YNi4In [F-43m], (100) slab by PET-MAD, on structures that it relaxed and DFT didn't (remark: on (100), with the saddle 0.28 eV below the gas) -> barrier to splitting gaseous NH3 by a learned potential, which relaxed the structures 0.00 eV